Relaxed structures from a DFT study of Si on In's site at the In core of the Lomer edge dislocation in InP (F-43m)

They can include metastable forms and reference structures, such as a clean host or a free molecule. Learned potentials proposed many of the starting structures, and made any amorphous part.

The defect in the dipole's cell (In279P280Si, charge -1), relaxed in r2SCAN:
560
Lattice="20.6708 -20.9767 -2.0937 20.6722 20.9767 2.0832 0 0 16.707" pbc="T T T"
P 11.022 -5.4 -0.21
In 8.96 -6.871 -0.054
In 13.084 -6.871 -0.055
In 20.703 -18.757 -0.006
P 22.866 -17.262 -0.008
P 18.738 -17.19 -0.005
In 21.272 -12.771 -0.005
In 25.403 -12.813 -0.007
In 17.207 -12.641 -0.003
In 13.133 -12.455 -0.003
P 27.556 -11.362 -0.008
P 23.356 -11.264 -0.006
P 19.285 -11.203 -0.006
P 11.022 -11.101 0
P 15.226 -11.091 -0.001
In 17.208 -6.841 -0.004
In 21.211 -6.739 -0.007
In 25.369 -6.735 -0.007
In 29.593 -6.663 -0.007
In 33.794 -6.662 -0.007
P 6.917 -5.439 0.006
P 15.127 -5.439 0.003
P 19.129 -5.224 -0.008
P 23.241 -5.222 -0.007
P 27.422 -5.176 -0.006
P 35.965 -5.176 -0.009
P 31.693 -5.075 -0.007
In 9.659 -1.264 -0.005
In 12.386 -1.259 -0.006
In 5.716 -0.851 0.006
In 16.329 -0.851 0.004
In 1.563 -0.762 0.001
In 20.482 -0.763 -0.004
In 24.691 -0.731 -0.005
In 38.697 -0.73 -0.011
In 28.953 -0.649 -0.008
In 34.435 -0.649 -0.008
P 8.953 -8.267 2.049
P 13.091 -8.267 2.047
In 11.022 -4.104 2.032
P 20.228 -20.199 2.084
In 23.128 -15.788 2.08
In 19.009 -15.729 2.085
P 25.289 -14.328 2.078
P 21.121 -14.243 2.083
P 17.114 -14.072 2.085
In 19.301 -9.757 2.082
In 23.374 -9.761 2.083
In 27.554 -9.809 2.081
In 11.022 -9.684 2.076
In 15.193 -9.657 2.066
P 17.272 -8.254 2.084
P 25.458 -8.259 2.081
P 21.317 -8.221 2.081
P 29.62 -8.222 2.081
In 7.038 -4.024 2.098
In 15.005 -4.024 2.095
In 18.915 -3.765 2.085
In 23.027 -3.737 2.083
In 27.274 -3.659 2.083
In 36.113 -3.658 2.08
In 31.694 -3.516 2.081
P 9.053 -2.592 2.081
P 12.99 -2.591 2.08
P 5.242 -2.283 2.091
P 16.802 -2.283 2.088
P 20.89 -2.216 2.084
P 25.05 -2.202 2.084
P 38.337 -2.201 2.078
P 29.363 -2.107 2.081
P 34.023 -2.107 2.081
In 8.518 1.976 2.074
In 13.529 1.977 2.074
In 4.215 2.178 2.087
In 17.831 2.177 2.083
In 22.015 2.218 2.084
In 26.09 2.259 2.083
In 37.299 2.259 2.079
In 29.915 2.755 2.084
In 33.472 2.754 2.078
P 11.024 3.186 2.081
P 6.475 3.585 2.078
P 15.572 3.585 2.076
P 19.852 3.714 2.084
P 23.979 3.786 2.083
P 27.808 4.075 2.084
P 35.579 4.074 2.079
P 31.694 4.471 2.082
In 8.948 8.001 2.087
In 13.099 8.001 2.087
In 17.313 8.164 2.086
In 21.444 8.206 2.084
In 25.509 8.336 2.087
In 29.583 8.522 2.082
P 11.023 9.594 2.086
P 15.161 9.615 2.087
P 19.36 9.712 2.084
P 23.43 9.774 2.085
P 27.49 9.886 2.085
In 25.507 14.136 2.083
In 17.348 14.242 2.085
In 21.504 14.238 2.083
P 19.474 15.755 2.084
P 23.586 15.753 2.08
P 11.021 -5.516 4.134
In 20.699 -18.754 4.173
P 22.862 -17.259 4.17
P 18.735 -17.187 4.175
In 21.27 -12.77 4.171
In 25.405 -12.819 4.169
In 17.194 -12.626 4.165
In 13.129 -12.44 4.17
P 27.556 -11.364 4.168
P 23.357 -11.267 4.17
P 19.283 -11.201 4.171
P 11.022 -11.078 4.168
P 15.216 -11.066 4.158
In 8.953 -6.904 4.169
In 13.09 -6.904 4.168
In 17.205 -6.834 4.174
In 21.216 -6.743 4.171
In 25.372 -6.737 4.17
In 29.594 -6.664 4.169
In 33.793 -6.663 4.17
P 6.922 -5.442 4.18
P 15.12 -5.442 4.177
P 19.137 -5.229 4.172
P 23.246 -5.225 4.171
P 27.424 -5.178 4.171
P 35.963 -5.177 4.168
P 31.693 -5.075 4.169
In 9.652 -1.239 4.173
In 12.391 -1.237 4.173
In 1.56 -0.76 4.178
In 5.717 -0.847 4.178
In 16.328 -0.847 4.175
In 20.485 -0.761 4.173
In 24.693 -0.73 4.173
In 38.695 -0.729 4.167
In 28.955 -0.648 4.17
In 34.433 -0.648 4.17
P 7.937 0.601 4.172
P 14.108 0.6 4.171
P 3.752 0.737 4.177
P 18.293 0.736 4.172
P 22.488 0.777 4.174
P 26.692 0.847 4.172
P 36.696 0.848 4.169
P 30.576 1.379 4.174
P 32.81 1.378 4.168
In 11.024 4.789 4.173
In 6.664 5.086 4.169
In 15.382 5.086 4.167
In 19.589 5.189 4.173
In 23.707 5.247 4.173
In 27.696 5.506 4.173
In 35.691 5.505 4.167
In 31.694 5.821 4.17
P 8.925 6.426 4.173
P 13.122 6.427 4.172
P 17.428 6.648 4.171
P 21.596 6.733 4.172
P 25.601 6.905 4.175
P 29.59 7.138 4.172
P 33.798 7.138 4.171
In 11.023 11.16 4.175
In 15.162 11.168 4.175
In 19.342 11.216 4.173
In 23.414 11.221 4.172
In 27.522 11.32 4.152
P 17.258 12.718 4.173
P 25.443 12.722 4.172
P 13.096 12.754 4.175
P 21.398 12.756 4.171
In 19.689 17.241 4.174
In 23.801 17.212 4.173
P 21.827 18.762 4.173
P 27.5 9.911 6.244
P 20.229 -20.201 6.259
In 23.126 -15.786 6.259
In 19.001 -15.718 6.261
P 25.288 -14.328 6.261
P 21.118 -14.242 6.26
P 17.106 -14.056 6.26
In 19.305 -9.756 6.259
In 23.377 -9.763 6.258
In 27.556 -9.81 6.256
In 11.022 -9.685 6.263
In 15.213 -9.681 6.26
P 8.929 -8.306 6.262
P 13.114 -8.305 6.261
P 17.277 -8.256 6.261
P 25.46 -8.26 6.258
P 21.322 -8.223 6.259
P 29.621 -8.223 6.257
In 11.021 -4.132 6.263
In 7.049 -4.017 6.263
In 14.993 -4.016 6.261
In 18.911 -3.763 6.259
In 23.026 -3.737 6.259
In 27.274 -3.66 6.259
In 36.113 -3.659 6.256
In 31.694 -3.516 6.258
P 9.068 -2.591 6.262
P 12.974 -2.59 6.261
P 5.246 -2.282 6.263
P 16.797 -2.282 6.26
P 20.888 -2.216 6.26
P 25.05 -2.203 6.26
P 38.337 -2.202 6.255
P 29.364 -2.108 6.258
P 34.022 -2.108 6.258
In 8.51 1.999 6.262
In 13.536 1.999 6.261
In 4.212 2.182 6.265
In 17.834 2.182 6.26
In 22.018 2.222 6.263
In 26.092 2.262 6.261
In 37.297 2.261 6.257
In 29.916 2.758 6.262
In 33.471 2.756 6.257
P 11.024 3.192 6.263
P 6.465 3.598 6.264
P 15.582 3.598 6.262
P 19.855 3.717 6.262
P 23.982 3.789 6.263
P 27.81 4.078 6.263
P 35.577 4.077 6.258
P 31.694 4.474 6.261
In 8.947 7.996 6.263
In 13.099 7.997 6.262
In 17.312 8.158 6.262
In 21.447 8.207 6.26
In 25.521 8.351 6.255
In 29.586 8.537 6.255
P 11.023 9.59 6.263
P 15.16 9.612 6.263
P 19.359 9.709 6.26
P 23.432 9.776 6.26
In 25.51 14.143 6.261
In 17.344 14.24 6.262
In 21.499 14.234 6.26
P 23.578 15.748 6.26
P 19.469 15.752 6.261
In 20.702 -18.755 8.346
P 22.865 -17.261 8.348
P 18.737 -17.188 8.346
In 21.269 -12.769 8.348
In 25.402 -12.812 8.346
P 27.555 -11.361 8.346
P 23.354 -11.263 8.348
P 19.283 -11.201 8.348
In 17.203 -6.833 8.347
In 21.216 -6.743 8.347
In 25.372 -6.737 8.346
In 29.594 -6.664 8.345
In 33.793 -6.663 8.346
P 6.923 -5.441 8.348
P 15.119 -5.44 8.345
P 19.136 -5.229 8.347
P 23.246 -5.225 8.347
P 27.424 -5.178 8.347
P 35.963 -5.177 8.344
P 31.693 -5.075 8.346
In 9.651 -1.237 8.349
In 12.39 -1.235 8.348
In 5.718 -0.846 8.349
In 16.327 -0.846 8.346
In 20.484 -0.761 8.348
In 24.693 -0.731 8.349
In 38.695 -0.729 8.343
In 28.955 -0.649 8.346
In 34.433 -0.649 8.346
P 18.293 0.737 8.349
P 22.487 0.775 8.349
P 26.692 0.846 8.348
P 36.696 0.847 8.345
P 30.576 1.377 8.349
P 32.81 1.376 8.343
In 23.716 5.258 8.349
In 27.699 5.515 8.349
In 35.688 5.514 8.343
In 31.694 5.83 8.346
P 21.599 6.735 8.349
P 25.609 6.922 8.35
P 29.592 7.15 8.346
P 33.796 7.15 8.345
In 19.339 11.214 8.348
In 23.41 11.221 8.349
In 27.502 11.296 8.346
P 17.256 12.717 8.35
P 25.439 12.721 8.348
P 21.393 12.754 8.348
In 19.69 17.241 8.349
In 23.804 17.213 8.347
P 21.828 18.761 8.349
In 17.193 -12.625 8.353
In 13.13 -12.44 8.353
P 11.022 -11.079 8.356
P 15.215 -11.064 8.363
In 8.951 -6.906 8.356
In 13.091 -6.906 8.354
P 11.021 -5.52 8.389
In 1.561 -0.761 8.353
P 7.938 0.603 8.354
P 14.107 0.603 8.353
P 3.753 0.737 8.353
In 11.024 4.79 8.353
In 6.663 5.087 8.358
In 15.383 5.086 8.356
In 19.591 5.19 8.351
P 8.925 6.427 8.354
P 13.122 6.427 8.353
P 17.429 6.648 8.354
In 11.023 11.159 8.35
In 15.161 11.167 8.351
P 13.095 12.754 8.351
P 20.232 -20.2 10.436
In 23.127 -15.786 10.435
In 19.009 -15.729 10.435
P 25.286 -14.322 10.435
P 21.12 -14.243 10.436
P 17.114 -14.072 10.433
In 19.301 -9.757 10.436
In 23.373 -9.759 10.437
In 27.554 -9.808 10.434
In 11.022 -9.684 10.447
P 17.271 -8.255 10.435
P 25.457 -8.258 10.436
P 21.316 -8.22 10.438
P 29.62 -8.221 10.434
In 7.04 -4.022 10.43
In 15.002 -4.021 10.428
In 18.913 -3.765 10.434
In 23.026 -3.737 10.435
In 27.273 -3.66 10.436
In 36.114 -3.659 10.433
In 31.694 -3.516 10.434
P 9.056 -2.591 10.443
P 12.986 -2.589 10.442
P 5.243 -2.281 10.436
P 16.8 -2.281 10.433
P 20.887 -2.216 10.436
P 25.049 -2.203 10.437
P 38.338 -2.202 10.431
P 29.363 -2.108 10.435
P 34.023 -2.108 10.435
In 4.215 2.179 10.442
In 17.831 2.179 10.438
In 22.016 2.221 10.437
In 26.091 2.261 10.435
In 37.298 2.261 10.431
In 29.916 2.757 10.436
In 33.471 2.756 10.43
P 11.024 3.187 10.445
P 15.572 3.586 10.448
P 19.852 3.715 10.44
P 23.98 3.788 10.434
P 27.809 4.078 10.434
P 35.578 4.076 10.429
P 31.694 4.474 10.431
In 8.947 8.002 10.439
In 13.099 8.002 10.439
In 17.315 8.165 10.439
In 21.448 8.207 10.438
In 25.523 8.353 10.443
In 29.586 8.537 10.438
P 11.023 9.594 10.44
P 15.161 9.616 10.44
P 19.363 9.713 10.438
P 23.433 9.776 10.438
P 27.501 9.912 10.45
In 25.512 14.144 10.434
In 17.345 14.24 10.438
In 21.5 14.234 10.437
P 23.579 15.748 10.435
P 19.47 15.752 10.438
In 15.192 -9.657 10.456
P 8.953 -8.267 10.478
P 13.09 -8.268 10.476
In 11.021 -4.107 10.489
In 8.519 1.98 10.451
In 13.528 1.98 10.45
P 6.475 3.587 10.45
In 20.703 -18.756 12.524
P 22.865 -17.26 12.523
P 18.738 -17.19 12.525
In 21.272 -12.77 12.525
In 25.403 -12.812 12.523
In 17.207 -12.642 12.522
In 13.133 -12.455 12.526
P 27.556 -11.361 12.523
P 23.356 -11.263 12.525
P 19.285 -11.202 12.524
P 11.022 -11.1 12.524
P 15.226 -11.091 12.523
In 17.209 -6.842 12.524
In 21.211 -6.739 12.526
In 25.369 -6.735 12.524
In 29.593 -6.662 12.523
In 33.794 -6.662 12.523
P 6.916 -5.441 12.52
P 15.127 -5.44 12.517
P 19.128 -5.224 12.528
P 23.241 -5.222 12.525
P 27.421 -5.177 12.525
P 35.965 -5.176 12.522
P 31.693 -5.075 12.523
In 9.657 -1.264 12.532
In 12.384 -1.26 12.531
In 1.564 -0.761 12.529
In 5.718 -0.849 12.521
In 16.327 -0.849 12.518
In 20.481 -0.762 12.524
In 24.69 -0.73 12.525
In 38.698 -0.729 12.519
In 28.953 -0.648 12.523
In 34.435 -0.648 12.523
P 3.756 0.734 12.532
P 18.29 0.734 12.528
P 22.484 0.775 12.526
P 26.689 0.846 12.523
P 36.699 0.847 12.52
P 30.576 1.378 12.524
P 32.81 1.377 12.519
In 11.024 4.799 12.525
In 6.661 5.097 12.529
In 15.386 5.097 12.527
In 19.59 5.19 12.527
In 23.708 5.248 12.523
In 27.696 5.506 12.524
In 35.691 5.505 12.519
In 31.694 5.821 12.521
P 8.924 6.432 12.528
P 13.123 6.433 12.528
P 17.432 6.654 12.528
P 21.597 6.734 12.525
P 25.602 6.906 12.523
P 29.59 7.138 12.52
P 33.798 7.138 12.519
In 11.023 11.162 12.528
In 15.163 11.169 12.528
In 19.343 11.218 12.527
In 23.415 11.221 12.525
In 27.523 11.32 12.543
P 17.259 12.719 12.528
P 25.444 12.722 12.522
P 13.096 12.756 12.528
P 21.4 12.757 12.528
In 19.69 17.241 12.525
In 23.803 17.211 12.522
P 21.829 18.761 12.525
In 8.961 -6.87 12.579
In 13.082 -6.871 12.578
P 7.949 0.574 12.553
P 14.097 0.574 12.552
P 11.022 -5.398 12.734
P 20.232 -20.201 14.612
In 23.128 -15.786 14.612
In 19.009 -15.729 14.614
P 25.286 -14.323 14.611
P 21.12 -14.243 14.613
P 17.114 -14.071 14.613
In 19.307 -9.759 14.613
In 23.376 -9.76 14.613
In 27.555 -9.808 14.611
In 11.022 -9.71 14.616
In 15.227 -9.698 14.614
P 8.925 -8.334 14.616
P 13.118 -8.334 14.615
P 17.278 -8.258 14.614
P 25.459 -8.258 14.612
P 21.32 -8.221 14.613
P 29.62 -8.221 14.611
In 7.094 -4.059 14.616
Si 11.023 -4.118 14.617
In 14.948 -4.058 14.613
In 18.862 -3.761 14.614
In 23.004 -3.735 14.613
In 27.265 -3.658 14.613
In 36.122 -3.658 14.61
In 31.694 -3.516 14.611
P 9.245 -2.77 14.617
P 12.799 -2.768 14.616
P 5.326 -2.289 14.617
P 16.718 -2.289 14.614
P 20.851 -2.221 14.613
P 25.034 -2.204 14.614
P 38.353 -2.203 14.608
P 29.358 -2.108 14.611
P 34.028 -2.108 14.611
In 8.516 2.008 14.617
In 13.532 2.009 14.616
In 4.215 2.181 14.618
In 17.831 2.18 14.614
In 22.015 2.22 14.614
In 26.09 2.259 14.612
In 37.3 2.259 14.609
In 29.915 2.755 14.613
In 33.471 2.754 14.608
P 11.024 3.2 14.616
P 6.467 3.599 14.617
P 15.581 3.6 14.615
P 19.852 3.716 14.615
P 23.979 3.786 14.612
P 27.809 4.075 14.613
P 35.579 4.074 14.607
P 31.694 4.471 14.61
In 8.948 8.003 14.617
In 13.099 8.003 14.616
In 17.314 8.165 14.616
In 21.444 8.206 14.614
In 25.509 8.336 14.611
In 29.583 8.522 14.611
P 11.023 9.595 14.617
P 15.161 9.616 14.617
P 19.361 9.713 14.615
P 23.43 9.775 14.614
P 27.49 9.886 14.609
In 25.506 14.135 14.612
In 17.348 14.242 14.616
In 21.505 14.238 14.616
P 19.475 15.755 14.616
P 23.587 15.753 14.616
P 7.948 0.571 16.679
P 14.101 0.573 16.678
P 3.756 0.733 16.704
P 18.291 0.733 16.7
P 22.485 0.774 16.702
P 26.689 0.846 16.701
P 36.699 0.846 16.698
P 30.576 1.377 16.702
P 32.81 1.376 16.697
In 11.024 4.798 16.707
In 6.662 5.095 16.706
In 15.385 5.095 16.704
In 19.589 5.19 16.704
In 23.708 5.247 16.702
In 27.694 5.505 16.702
In 35.693 5.503 16.696
In 31.694 5.819 16.699
P 8.925 6.432 16.705
P 13.122 6.432 16.704
P 17.431 6.653 16.704
P 21.597 6.733 16.702
P 25.601 6.906 16.703
P 29.589 7.135 16.7
P 33.798 7.135 16.698
In 11.023 11.162 16.705
In 15.162 11.169 16.706
In 19.34 11.216 16.703
In 23.408 11.218 16.703
In 27.489 11.279 16.7
P 17.257 12.719 16.704
P 25.438 12.719 16.701
P 13.096 12.756 16.705
P 21.395 12.756 16.703
In 19.712 17.243 16.703
In 23.854 17.216 16.702
P 21.865 18.756 16.702
